Computed values

HISS predicts that the Ga$_{\mathrm{Pt}}$ defect (site 2 of 3) in NiPt$_{4}$Sr$_{2}$Ge$_{3}$ in P$\bar{4}$m2, #115 (x_Ga = 6.25%) has an average DOS within approximately ±0.4 eV of the Fermi level of 0.409 states/eV per atom.
rVV10 predicts that a neutral Li interstitial in Ti2WMoTe8 in Pmm2 (24-atom cell, from the pure elements) has a defect formation enthalpy ΔH$_{f}$ of -1.15 eV.
MACE-MPA-0 (machine-learned potential) gives the Mg$_{\mathrm{Cu}}$ defect in T′-lanthanum cuprate (1-in-5 replacement) an energy of substitution of -3.22 eV.
TM gives the Hf$_{\mathrm{Ti}}^{0}$ defect in InTiHf$_{2}$N in P4/mmm, #123 (30-atom host supercell, chemical potentials taken from the elemental phases) a defect formation enthalpy ΔH$_{f}$ of 0.46 eV.
DFT-PBEsol gives a (10$\bar{1}$0)-oriented Mn$_{3}$Sc$_{2}$Ge surface in P6$_{3}$/mmc, #194 (8.5 Å thick film) a magnetization M of 0.34 Bohr magnetons per atom.
DFT (r2SCAN) predicts that the V$_{\mathrm{As}}^{0}$ defect (site 3 of 4) in Ga$_{3}$In$_{5}$As$_{4}$Sb$_{4}$ in P1, #1 (periodic cell with 32 atoms) has an average nearest-neighbor outward relaxation at the defect site of -0.268 Å and a largest displacement magnitude among host-lattice atoms of 0.731 Å.
rSCAN predicts that VTiO$_{4}$ in I4$_{1}$md, #109 has a magnetization M of 0.17 Bohr magnetons per atom.
DFT (r2SCAN) predicts that RhGaSb in F-43m has an average DOS within approximately ±0.2 eV of the Fermi level of 0.381 states/eV per atom and an average band velocity magnitude at E$_{F}$ of 7.979 10⁵ m/s.
HISS gives a (11$\bar{2}$0)-oriented CdTlSbBr$_{6}$ surface in P312, #149 (3.6 Å thick film) an E$_{vac}$ − E$_{CBM}$ of 4.08 eV.
DFT-PBEsol gives the (11-20) surface of SrAl2H2 in P-3m1 (11.3 Å film) a vacuum work function of 3.79 eV.
DFT (r2SCAN) predicts that the (100) surface of Hf4NiGe in I422 (9.7 Å film) has a vacuum work function of 3.05 eV.
DFT (r2SCAN) gives the Pt$_{\mathrm{Cr}}^{0}$ defect in Pt$_{2}$CoCr in P4/mmm, #123 (periodic cell with 32 atoms) an average DOS within approximately ±0.4 eV of the Fermi level of 0.888 states/eV per atom, a spin polarisation of the electronic states near the Fermi level of 10.12 %, a net spin magnetic moment per cell of 38.41 μ_B and a highest spin moment of any atom of 3.185 μ_B.
BEEF-vdW gives the Sb$_{\mathrm{Co}}$ defect in Heusler GaCo$_{2}$Fe (1-in-16 replacement) an average DOS within approximately ±0.4 eV of the Fermi level of 0.603 states/eV per atom, a spin polarisation of the electronic states near the Fermi level of -39.18 %, a net spin magnetic moment per cell of 41.47 μ_B and a highest spin moment of any atom of 2.832 μ_B.
HSE06+D3(BJ) gives SnPdSe$_{3}$ in P2$_{1}$/m, #11 (remark: doubtful: it includes the strain energy of another functional's geometry) a heat of formation of -0.35 eV atom⁻¹.
DFT (r2SCAN) predicts that Ti2CoNi in Amm2 has an average nearest-neighbor distance around Ni (CN = 11) of 2.613 Å.
hybrid DFT (HSE06) gives a (100)-oriented CoBa$_{2}$B$_{2}$O$_{6}$ surface in C2/m, #12 (12.5 Å thick film) (remark: not the ground state) an ionization energy of 4.63 eV.